DD-PBE0 on HSE06 geometries gives the Sc_Hf–Zr_Hf pair in o-HfO2 (Pca21, No. 29) (charge 0, spin 1/2, about C1 symmetry) (remark: the electron may be partly the host's own) a sum of Hf atomic spin populations of -0.03 electrons, a sum of O atomic spin populations of 1.04 electrons, a sum of Sc atomic spin populations of -0.01 electrons and a sum of Zr atomic spin populations of 0.00 electrons.